Simulation summary

gaseous tetrakis(diethylamido)hafnium (Hf(NEt2)4), Hf atom (bonded to 4 N), isolated molecule | RPBE ΔSCF on r2SCAN+rVV10 geometries (remark: its lab check passed, but lacked some of these elements; its calibration, in a metal, may not carry over; less sure for a transition metal in a compound) | core-level Hf 4f7/2 binding energy (from the vacuum level, calibrated to one measured line) 19.84 eV
hydroxylated m-HfO2(-111) with terminal and bridging OH coverages of 2.3 and 2.3 nm⁻², surface Hf atom (bonded to 6 O, and to N of the adsorbate; 1.5 Å below the adsorbate-free surface's top heavy atom) beside intact adsorbed SiMe3(NHSiMe3), coverage 0.76 per nm² | PBEsol ΔSCF on r2SCAN+rVV10 geometries (remark: its lab check passed, but had no case like this; its calibration, in a metal, may not carry over; less sure for a transition metal in a compound) | core-level Hf 4f7/2 binding energy (from the vacuum level of the adsorbate-free surface, calibrated to one measured line) 21.09 eV
hydroxylated alpha-phase Al2O3 (0001) with 15.3 × 10¹⁴ bridging OH groups per cm², Hf atom (bonded to 4 O, and to O of the surface) of intact adsorbed Hf(OEt)4, coverage 0.73 per nm² | HSE06 ΔSCF on r2SCAN+rVV10 geometries (remark: its lab check passed, but had no case like this; its calibration, in a metal, may not carry over; less sure for a transition metal in a compound) | core-level Hf 4f7/2 binding energy (from the vacuum level of the adsorbate-free surface, calibrated to one measured line) 20.87 eV
clean (110) surface of RuAl, Hf atom (bonded to 4 I, and to 2 Ru and 2 Al of the surface) of intact adsorbed HfI4, coverage 1.00 per nm² | PBEsol ΔSCF on r2SCAN+rVV10 geometries (remark: its lab check passed, but had no case like this; partly dissociated, with a bond stretched by over 18%; its calibration, in a metal, may not carry over; less sure for a transition metal in a compound) | core-level Hf 4f7/2 binding energy (from the Fermi level, calibrated to one measured line) 15.28 eV
Ru(0001)-(2×2) with 0.25 ML of O in hcp sites, Hf atom (bonded to 10 C and 2 Cl, and to O of the surface) of intact adsorbed HfCp2Cl2, coverage 0.99 per nm² | r2SCAN ΔSCF on r2SCAN+rVV10 geometries (remark: its lab check passed, but had no case like this; its calibration, in a metal, may not carry over; less sure for a transition metal in a compound) | core-level Hf 4f7/2 binding energy (from the Fermi level, calibrated to one measured line) 16.52 eV
clean (100) surface of TiN, Hf atom (bonded to 4 N, and to N of the surface) of intact adsorbed Hf(NMe2)4, coverage 0.86 per nm² | r2SCAN ΔSCF on r2SCAN+rVV10 geometries (remark: its lab check passed, but had no case like this; its calibration, in a metal, may not carry over; less sure for a transition metal in a compound) | core-level Hf 4f7/2 binding energy (from the Fermi level, calibrated to one measured line) 15.95 eV
AlN(10-10), with one NH2 on each top Al and one H on each top N, Hf atom (in H4HfN2; bonded to 2 N, and to 3 N of the surface) of the adsorbed product of the step N-H* + N-Hf(NH2)3* → (N)2Hf(NH2)2* + NH3 (earlier: HfCl4 binds at N-H and loses Cl as HCl, then NH3 replaces the grafted group's Cl with NH2, releasing HCl (three times)), coverage 1.08 per nm² | HSE06 ΔSCF on r2SCAN+rVV10 geometries (remark: its lab check passed, but had no case like this; its calibration, in a metal, may not carry over; the product may have lower forms; less sure for a transition metal in a compound) | core-level Hf 4f7/2 binding energy (from the vacuum level of the adsorbate-free surface, calibrated to one measured line) 20.05 eV
β-Si3N4(0001) with 6.0 NH2 and 6.0 NH per nm², Hf atom (in H6HfN3; bonded to 3 N, and to 3 N of the surface) of the adsorbed product of the step N-HfCl(NH2)2* + NH3 → N-Hf(NH2)3* + HCl (earlier: HfCl4 binds at N-H and loses Cl as HCl, then NH3 replaces the grafted group's Cl with NH2, releasing HCl (twice)), coverage 0.67 per nm² | HSE06 ΔSCF on r2SCAN+rVV10 geometries (remark: its lab check passed, but had no case like this; its calibration, in a metal, may not carry over; the product may have lower forms; less sure for a transition metal in a compound) | core-level Hf 4f7/2 binding energy (from the vacuum level of the adsorbate-free surface, calibrated to one measured line) 19.13 eV
bare r-TiO2(110) (rutile phase), Hf atom (in Cl3Hf; bonded to 3 Cl, and to 3 O of the surface) of the adsorbed product of the step HfCl4 → HfCl3* + Cl*, coverage 0.87 per nm² | r2SCAN ΔSCF on r2SCAN+rVV10 geometries (remark: its lab check passed, but had no case like this; its calibration, in a metal, may not carry over; the product may have lower forms; less sure for a transition metal in a compound) | core-level Hf 4f7/2 binding energy (from the vacuum level of the adsorbate-free surface, calibrated to one measured line) 22.56 eV
Cl–Si(100)(2×1) with one Si–Cl bond per dimer atom, Hf atom (in HfI3; bonded to 3 I, and to Cl of the surface) of reacted HfI4 (split into ClHfI3 (with Cl from the slab, with no bond to the surface) and I (on Si)), coverage 0.85 per nm² | PBEsol ΔSCF on r2SCAN+rVV10 geometries (remark: its lab check passed, but had no case like this; its calibration, in a metal, may not carry over; other products may be lower; less sure for a transition metal in a compound) | core-level Hf 4f7/2 binding energy (from the vacuum level of the adsorbate-free surface, calibrated to one measured line) 22.17 eV
SiO2(101) (α-cristobalite, single SiOH: 4.9 nm⁻²), Hf atom (in a molecule with no bond to the surface; bonded to 4 N) of intact adsorbed Hf(NEt2)4, coverage 0.61 per nm² | r2SCAN ΔSCF on r2SCAN+rVV10 geometries (remark: its lab check passed, but had no case like this; its calibration, in a metal, may not carry over; at best metastable, as a reacted form is lower; less sure for a transition metal in a compound) | core-level Hf 4f7/2 binding energy (from the vacuum level of the adsorbate-free surface, calibrated to one measured line) 20.65 eV
surface-hydroxylated bixbyite-structured In2O3(111) bearing 3.4 bridge-bonded OH per nm², Hf atom (in C9H24HfN3; bonded to 3 N, and to 2 O of the surface) of the adsorbed product of the step O-H* + Hf(NEtMe)4 → O-Hf(NEtMe)3* + HNEtMe, coverage 0.56 per nm² | r2SCAN ΔSCF on r2SCAN+rVV10 geometries (remark: its lab check passed, but had no case like this; its calibration, in a metal, may not carry over; the product may have lower forms; less sure for a transition metal in a compound) | core-level Hf 4f7/2 binding energy (from the vacuum level of the adsorbate-free surface, calibrated to one measured line) 19.37 eV